Simulation summary

Q: What does r²SCAN+D3(BJ)-ATM give for the (11-20) surface of Ba4N2HBr (space group R-3m) (4.0 Å film)?
A: The calculated direct gap Eg,dir is 1.266 eV.